LiGaNbN3(102) (P21)
functional: DFT-r2SCAN
surface energy: 1.4 J m⁻²

Sc12Ti5N18 (P-1)
functional: DFT-r2SCAN
density: 4.44 g/cc
ΔE vs. competing phases: 17 meV atom⁻¹
crystal binding energy relative to isolated atoms: 6.56 eV per atom
DOS at the Fermi level: 0.14 per eV per atom

TmScO3 (R-3)
functional: DFT-r2SCAN
elastic shear modulus: 80 GPa
E-modulus: 208 GPa

BaPt2Au (R-3m)
functional: DFT-r2SCAN
density: 11.83 g/cc
ΔE vs. competing phases: 72 meV atom⁻¹
crystal binding energy relative to isolated atoms: 4.82 eV per atom
DOS at the Fermi level: 0.52 per eV per atom

Co3AlSi5 (Imm2)
functional: DFT-r2SCAN
density: 4.94 g/cc
ΔE vs. competing phases: 34 meV atom⁻¹
crystal binding energy relative to isolated atoms: 4.95 eV per atom
DOS at the Fermi level: 0.45 per eV per atom

Ba2CuO3 (C2/m)
functional: r2SCAN+U
calculated EP at the smallest direct gap: 1.17 eV
calculated offset of the absorption edge above Eg: 0.03 eV
birefringence (λ = 589 nm): 2.467
index of refraction at 589 nm: 2.10

Cu3In (P63/mmc)
functional: DFT (LDA)
volume: 13 A^3/atom

Pr3HfAs2F7 (P63/mmc)
functional: DFT-r2SCAN
density: 7.05 g/cc
ΔE vs. competing phases: 28 meV atom⁻¹

Cu2SiTe3(100) (Pnnm)
functional: DFT-r2SCAN
surface energy: 0.2 J m⁻²

MgB2N2 (R-3m)
functional: DFT-r2SCAN
density: 3.40 g/cc
ΔE vs. competing phases: 409 meV atom⁻¹
crystal binding energy relative to isolated atoms: 5.43 eV per atom

Ca3Sc2S5 (P63/mmc)
functional: DFT-r2SCAN
hyperbolic bandwidth: 0.00 eV
C* (CIE L*C*h): 4
CIELAB lightness: 38
a* (CIE 1976 L*a*b*): 4
CIELAB b*: -2
smallest principal value of ħω_p: 1.65 eV

CdZnInSbTe2 (Cm)
functional: DD-r2SCANH with spin-orbit coupling
Eg^dir − Eg (DD-r2SCANH): 0.00 eV